Formula & Space group & Case & Theory & Result \\
\hline
Nb$_{13}$W$_{3}$ & Amm2, orthorhombic & neutral niobium-site vacancy (site 7 of 7), 32-atom host supercell & rev-vdW-DF2 & D(E) averaged from about 0.4 eV below to about 0.4 eV above E$_{F}$ 1.127 states/eV per atom \\
SrZrSe3 & Pnma & - & r²SCAN & lattice parameter along the a axis 9.034 Å; unit cell dimension b 3.990 Å; c-axis lattice parameter 14.57 Å; crystal density 5.256 g/cm3; mean distance to the closest neighbouring atom 2.759 Å; average distance d$_{avg}$ from Sr to the 8 nearest atoms 3.257 Å \\
ordered Hf$_{1.5}$Zr$_{1.5}$ZnO & Cm, monoclinic & - & PBEsol & mean atomic volume 16 Å³/atom \\
Pd$_{4}$AgO$_{8}$ & C2/m, monoclinic & sulfur at the oxygen position (site 2 of 3), 1/16 substitution & r2SCAN+D3(BJ) & substitution energy E$_{sub}$ 0.2 eV \\